First-principles data

ordered Al0.5In0.5GaO3 (P-3m1, no. 164)
functional: HSE06
calculated E_g: 3.89 eV

Al6P3As2Sb (Cm, no. 8)
functional: PBEsol+D3
formation energy: -0.43 eV/atom

Al2NP (P3m1, no. 156), under biaxial strain of +2% in the (0001) plane, other dimensions fixed
functional: HSE06
calculated E_g: 0.32 eV

Hf2ZrNbO8 (Amm2, no. 38)
functional: SCAN
calculated E_g: 0.00 eV